First-principles data

SOGGA run on monoclinic Au3Ag2In2(100) in C2/m, t_film = 9.2 Å finished: work function = 4.51 eV
r²SCAN+D3(BJ) run on monoclinic Ir2O2F3(001) in C2/c, t_film = 10.8 Å finished: work function = 6.01 eV
PBEsol run on hexagonal Ta2RuN3(10-10) in P-62m, t_film = 8.9 Å finished: work function = 4.73 eV
r2SCAN run on cubic NiCuAl2(110) in Fm-3m, t_film = 4.1 Å finished: work function = 4.74 eV
PBEsol run on tetragonal Nb2Cu(101) in I4/mcm, t_film = 5.7 Å finished: work function = 4.20 eV
r2SCAN run on tetragonal YRh3P(100) in I4mm, t_film = 7.9 Å finished: work function = 4.09 eV
PBEsol run on tetragonal ZrCd(001) in P4/nmm, t_film = 8.9 Å finished: work function = 4.11 eV
r2SCAN run on hexagonal Ti4AlSnC2(11-20) in P-6m2, t_film = 4.6 Å finished: work function = 3.62 eV
HSE06 run on tetragonal WSi2C3(100) in I-4m2, t_film = 9.3 Å (remark: doubtful) finished: work function = 5.10 eV
LDA run on BaPdInSn2, (100) film, approximately 10 Å thick, indexed in the ordered unit cell, with Al on the outermost In sites finished: work function = 3.50 eV
r2SCAN run on monoclinic Pd2Au4In3(001) in C2/c, t_film = 7.6 Å finished: work function = 4.64 eV
r2SCAN run on monoclinic RhNiCu2(010) in C2/m, t_film = 6.4 Å (remark: doubtful) finished: work function = 4.50 eV